Crystal	Space group	Method	Result
Sm2InGe2	P4/mbm	r²SCAN	mean Bader basin volume (Sm) 20.2 Å³; mean Bader basin volume (In) 27.9 Å³; mean Bader basin volume (Ge) 25.5 Å³
MgFe3Al9	C2/m	r²SCAN	field gradient Vzz (Mg) 0.34 ×10²¹ V/m²; field gradient's asymmetry (Mg) 0.19; quadrupole coupling size (Mg) 1.64 MHz; highest NQR line (Mg) 0.490 MHz
tetragonal Sr$_{10}$CuFe$_4$O$_{20}$ (strontium copper iron oxide)	I4/m, no. 87	r²SCAN+U	volume 13.1 Å³/atom
MnVF5·2H2O	Imma	r²SCAN+U	elastic constant (C44) 29.8 GPa; elastic constant (C55) 26.7 GPa; elastic constant (C66) 31.5 GPa
BiSc2O2	I4/mmm	r²SCAN	states at the Fermi level per eV per atom of its element (Bi 6s) 0.017; states at the Fermi level per eV per atom of its element (Bi 6p) 0.34; states at the Fermi level per eV per atom of its element (Sc 3d) 0.071; states at the Fermi level per eV per atom of its element (O 2p) 0.009
hexagonal GeHf$_2$P	P6$_3$/mmc, no. 194	r²SCAN	electrons per atom (filled shells, Hf 5d) 3.0; band centre from the Fermi level (filled shells, Hf 5d) -2.98 eV; electrons per atom (filled shells, Ge 4s) 1.3; band centre from the Fermi level (filled shells, Ge 4s) -8.61 eV; electrons per atom (filled shells, Ge 4p) 3.1; band centre from the Fermi level (filled shells, Ge 4p) -2.32 eV
Ti2IrZn	P4/mmm	r²SCAN	nearest neighbours (Ti–Ir) 2.69 Å; nearest neighbours (Ti–Zn) 2.69 Å
Pd2PtSn	P4/mmm	r²SCAN	shear modulus 65.9 GPa; Young's modulus 177 GPa; Poisson ratio 0.34; density 13.6 g/cm³; hydrostatic bulk modulus 184 GPa; universal anisotropy index 0.36